Within HISS, a (110) slab of indium monoantimonide (about 8 Å thick, with P for the outermost Sb) is found to have a theoretical bandgap energy of 0.00 eV.
Within r²SCAN+D3(BJ), F substituting for N (site 2 of 6) in HfZrTi4N6 (space group P3m1) (1 in 24) is found to have a density of states within about 0.4 eV of the Fermi energy of 0.393 states/eV per atom.
Within PET-MAD-S 1.6 (machine-learned potential), Cu6Zn5Al (space group Cmmm) is found to have a volume per atom of 12.5 Å^3/atom.
Within DFT (r2SCAN), Rb3RhCl2F4 (space group C2/m) is found to have a volume per atom of 24.7 Å^3/atom.
Within DFT (r2SCAN), the (110) facet of Ti3Ru2Pt (space group P4/mmm) (6.6 Å film) is found to have a surface energy of 2.06 J/m².
Within r²SCAN+rVV10, substitutional strontium on the barium site (7-fold site) in Ba2MgAs2 (space group Cmc21) (1 in 12) is found to have a substitution energy of -0.07 eV.
Within DFT (PBEsol), the (10-10) facet of Y3Ni2CuAl3 (space group P-62m) (12.1 Å film) is found to have a surface energy of 1.67 J/m².
Within hybrid DFT (HSE06), the (100) facet of Al5P3Sb2 (space group Imm2) (4.1 Å film) is found to have a surface energy of 0.60 J/m².
Ba2SrPd (space group Immm) was studied in hybrid DFT (HSE06), where its density of states within about 0.4 eV of the Fermi energy equals 0.642 states/eV per atom.
The neutral copper interstitial in SnGe (space group P-6m2) (36-atom cell, Ge-rich) was studied in DFT (r2SCAN) (remark: doubtful), where its energy of formation equals 1.40 eV.
Within HSEsol, the (101) facet of Hf4VGa3 (space group I4/mcm) (11.6 Å film) is found to have a theoretical bandgap energy of 0.00 eV.
Within hybrid DFT (HSE06), Ba2AgPd3Zn4 (space group C222) (remark: doubtful: the cell and its end members may not have kept one structure) is found to have an enthalpy of mixing ΔH_mix from the I4/mmm end members BaAg2Zn2 and BaPd2Zn2 of 10.74 meV per atom.